{"formula": "amorphous InGaZnO4 of low density (5.24 g/cm³)", "case": "O atom (bonded to 2 Ga and 1 Zn; 3.53 Å from the defect) at interstitial H (charge -1; as a hydroxyl; nearest metals Ga at 2.4 Å, Zn at 2.5 Å, Zn at 2.5 Å, In at 2.6 Å and In at 3.1 Å)", "xc": "HSE06 on r2SCAN geometries", "remark": "such values missed their lab check; a learned potential made the glass; metals trap two of the electrons, and in HSE06 such forms are almost never as stable as charge +1; includes a lasting rearrangement of the glass", "¹⁷O QCC (C_Q) [MHz]": 4.63}
{"formula": "Ga-Zn-O in the amorphous phase (Ga:Zn at. ratio 1:2)", "case": "O atom (bonded to 2 Ga and 2 Zn; to 2 Ga and 1 Zn without the defect; 3.44 Å from the defect) at interstitial H (charge -1; as a hydroxyl; nearest metals Zn at 2.3 Å, Zn at 2.4 Å, Ga at 2.6 Å, Ga at 2.6 Å and Ga at 2.9 Å)", "xc": "HSE06 on r2SCAN geometries", "remark": "such values missed their lab check; a learned potential made the glass; metals trap two of the electrons, and in HSE06 such forms are almost never as stable as charge +1", "¹⁷O QCC (C_Q) [MHz]": 3.64}
{"formula": "amorphous In-Ga-Zn oxide (In:Ga:Zn = 1:1:2)", "case": "O atom (bonded to 1 In and 3 Zn; 3.90 Å from the defect) at an O vacancy holding two H (charge +2; as one H on metal and a hydroxyl; the missing O was bonded to 1 In, 1 Ga and 2 Zn; nearest metals In at 2.0 Å, Zn at 2.2 Å, Zn at 2.4 Å, Ga at 2.6 Å and Zn at 3.5 Å)", "xc": "LAK on r2SCAN geometries", "remark": "such values missed their lab check; a learned potential made the glass; includes a lasting rearrangement of the glass", "¹⁷O QCC (C_Q) [MHz]": -0.82}
{"formula": "non-crystalline In–Ga–Zn oxide with [In]:[Ga]:[Zn] = 4:2:3", "case": "O atom (bonded to 2 In and 1 Ga; 3.29 Å from the defect) at interstitial H (charge -1; as H on metal; nearest metals In at 2.0 Å, In at 2.0 Å, In at 2.3 Å, Zn at 3.0 Å and Zn at 3.0 Å)", "xc": "HSE06 on r2SCAN geometries", "remark": "such values missed their lab check; a learned potential made the glass; usually not the lowest form at this charge; includes a lasting rearrangement of the glass", "¹⁷O QCC (C_Q) [MHz]": 4.52}
{"formula": "amorphous In-Ga-Zn oxide (In:Ga:Zn = 1:3:2)", "case": "O atom (bonded to 1 Ga and 3 Zn; to 1 Ga and 2 Zn without the defect; 3.11 Å from the defect) at interstitial H (charge -1; as a hydroxyl; nearest metals Ga at 2.3 Å, Zn at 2.6 Å, Ga at 2.7 Å, Zn at 2.9 Å and Zn at 3.3 Å)", "xc": "r²SCAN", "remark": "such values missed their lab check; a learned potential made the glass; metals trap two of the electrons, and in HSE06 such forms are almost never as stable as charge +1; the sign means little, as η is near 1", "¹⁷O QCC (C_Q) [MHz]": 3.50, "asymmetry parameter η of the electric field gradient tensor": 0.93}
{"formula": "non-crystalline In–Ga–Zn oxide with [In]:[Ga]:[Zn] = 1:3:6", "case": "O atom (bonded to 2 Ga and 2 Zn; 3.21 Å from the defect) at an O vacancy (charge +2; the missing O was bonded to 1 In and 2 Zn; nearest metals In at 2.3 Å, Zn at 2.6 Å, Zn at 2.9 Å, Zn at 2.9 Å and Zn at 3.1 Å)", "xc": "r²SCAN", "remark": "such values missed their lab check; a learned potential made the glass", "¹⁷O QCC (C_Q) [MHz]": -1.56, "asymmetry parameter η of the electric field gradient tensor": 0.76}
{"formula": "non-crystalline In–Ga–Zn oxide with [In]:[Ga]:[Zn] = 3:1:2", "case": "O atom (bonded to 1 In and 3 Zn at 1.96 to 2.14 Å), undefected host, quenched structure no. 4", "xc": "r2SCAN with semicore states", "remark": "such values missed their lab check; a learned potential made the glass", "¹⁷O QCC (C_Q) [MHz]": 3.35}
{"formula": "amorphous In-Ga oxide (In:Ga = 3:1)", "case": "O atom (bonded to 3 In and 1 Ga at 2.00 to 2.18 Å), defect-free, quenched sample 1", "xc": "r2SCAN with semicore states", "remark": "such values missed their lab check; a learned potential made the glass", "¹⁷O QCC (C_Q) [MHz]": -1.63}
{"formula": "non-crystalline In–Ga–Zn oxide with [In]:[Ga]:[Zn] = 2:1:1", "case": "O atom (bonded to 2 In and 2 Zn at 2.00 to 2.18 Å), undefected host, quenched structure no. 5", "xc": "r²SCAN", "remark": "such values missed their lab check; a learned potential made the glass", "¹⁷O QCC (C_Q) [MHz]": -2.63, "asymmetry parameter η of the electric field gradient tensor": 0.29}
{"formula": "non-crystalline In–Ga–Zn oxide with [In]:[Ga]:[Zn] = 10:1:1", "case": "O atom (bonded to 2 In and 1 Ga at 1.83 to 2.14 Å), undefected host, quenched structure no. 4", "xc": "HSE06 on r2SCAN geometries", "remark": "such values missed their lab check; a learned potential made the glass", "¹⁷O QCC (C_Q) [MHz]": 5.54}
{"formula": "In-Ga-O in the amorphous phase (In:Ga at. ratio 1:2)", "case": "O atom (bonded to 1 In and 2 Ga; 3.46 Å from the defect) at an O vacancy holding one H (charge +1; as H on metal; the missing O was bonded to 1 In and 3 Ga; nearest metals Ga at 2.1 Å, Ga at 2.1 Å, In at 2.2 Å, Ga at 2.4 Å and Ga at 3.2 Å)", "xc": "r²SCAN", "remark": "such values missed their lab check; a learned potential made the glass", "¹⁷O QCC (C_Q) [MHz]": 5.38, "asymmetry parameter η of the electric field gradient tensor": 0.63}
{"formula": "non-crystalline In–Ga–Zn oxide with [In]:[Ga]:[Zn] = 3:1:1", "case": "O atom (bonded to 2 In and 1 Ga at 1.90 to 2.32 Å), undefected host, quenched structure no. 4", "xc": "HSE06 on r2SCAN geometries", "remark": "such values missed their lab check; a learned potential made the glass", "¹⁷O QCC (C_Q) [MHz]": -3.76}
{"formula": "amorphous Ga-Zn oxide (Ga:Zn = 1:5)", "case": "O atom (bonded to 1 Ga and 3 Zn; 3.42 Å from the defect) at an O vacancy holding one H (charge -1; as H on metal; the missing O was bonded to 4 Zn; nearest metals Zn at 1.4 Å, Zn at 1.6 Å, Zn at 1.8 Å, Zn at 2.2 Å and Zn at 3.6 Å)", "xc": "r²SCAN", "remark": "such values missed their lab check; a learned potential made the glass; metals trap two of the electrons, and in HSE06 such forms are almost never as stable as charge +1", "¹⁷O QCC (C_Q) [MHz]": -2.69, "asymmetry parameter η of the electric field gradient tensor": 0.66}
{"formula": "amorphous Ga-Zn oxide (Ga:Zn = 1:1)", "case": "O atom (bonded to 1 Ga and 3 Zn; 3.85 Å from the defect) at an O vacancy holding one H (charge -1; as H on metal; the missing O was bonded to 1 Ga and 3 Zn; nearest metals Ga at 1.5 Å, Zn at 1.7 Å, Zn at 1.8 Å, Zn at 2.0 Å and Ga at 3.3 Å)", "xc": "LAK on r2SCAN geometries", "remark": "such values missed their lab check; a learned potential made the glass; metals trap two of the electrons, and in HSE06 such forms are almost never as stable as charge +1", "¹⁷O QCC (C_Q) [MHz]": -3.05}
{"formula": "In-Zn-O in the amorphous phase (In:Zn at. ratio 2:1)", "case": "O atom (of a hydroxyl; neighbours Zn at 2.08 Å (which has 5 O), In at 2.24 Å (5 O), Zn at 2.26 Å (5 O); H at 0.980 Å; 0.98 Å from the defect) at interstitial H (charge -1; as a hydroxyl; nearest metals Zn at 2.5 Å, Zn at 2.6 Å, In at 2.6 Å, In at 2.6 Å and In at 2.8 Å)", "xc": "LAK on r2SCAN geometries", "remark": "such values missed their lab check; a learned potential made the glass; it may ionize in a larger cell; metals trap two of the electrons, and in HSE06 such forms are almost never as stable as charge +1; includes a lasting rearrangement of the glass", "¹⁷O QCC (C_Q) [MHz]": -5.20, "asymmetry parameter η of the electric field gradient tensor": 0.44}
{"formula": "amorphous In-Ga-Zn oxide (In:Ga:Zn = 5:1:3)", "case": "O atom (bonded to 2 In and 2 Zn; 3.80 Å from the defect) at interstitial H (charge -1; as H on metal; nearest metals In at 1.8 Å, In at 2.3 Å, In at 2.4 Å, Zn at 2.7 Å and In at 3.4 Å)", "xc": "LAK on r2SCAN geometries", "remark": "such values missed their lab check; a learned potential made the glass; usually not the lowest form at this charge; includes a lasting rearrangement of the glass", "¹⁷O QCC (C_Q) [MHz]": 2.27}
{"formula": "non-crystalline In–Ga–Zn oxide with [In]:[Ga]:[Zn] = 2:1:2", "case": "O atom (bonded to 3 In and 1 Zn; 2.59 Å from the defect) at interstitial H (charge +1; as a hydroxyl; nearest metals Zn at 2.4 Å, In at 2.5 Å, Ga at 2.5 Å, Ga at 2.5 Å and Zn at 2.6 Å)", "xc": "HSE06 on r2SCAN geometries", "remark": "such values missed their lab check; a learned potential made the glass; the sign means little, as η is near 1", "¹⁷O QCC (C_Q) [MHz]": -1.93}